amorphous SiO2 with 4.1 OH per nm², (cyclopentadienyl)tris(dimethylamido)hafnium adsorbed on a full inhibitor layer of butylphosphonic acid (bound by BuPO3H2 + OH* → PC4H10O3* + H2O; 3.4 per nm²), 1.45 nm² cell by optB88-vdW//r2SCAN+rVV10 (remark: not checked against measurements; one patch of a glass that a learned potential made; the slab has a lower form) => molecular adsorption energy, E(surface + molecule) − E(surface) − E(molecule) -1.13 eV
amorphous Si3N4 with 4.3 NH2 and 4.3 NH per nm², SiH3Cl adsorbed, 1.16 nm² cell by HSE06-D3(BJ)//r2SCAN+rVV10 (remark: not checked against measurements; one patch of a glass that a learned potential made; the slab has a lower form) => molecular adsorption energy, E(surface + molecule) − E(surface) − E(molecule) -1.04 eV